Simulation summary

| compound | theory | remark | thermochemical threshold Eth(0 K) [eV] |
|---|---|---|---|
| gas-phase dissociative ionization e⁻ + PMe2(NEtMe) → PMe2 + NEtMe⁺ (rearranged) + 2 e⁻ | PBE0-D3(BJ)//ωB97X-D3(BJ) | not checked against measurements | 8.05 |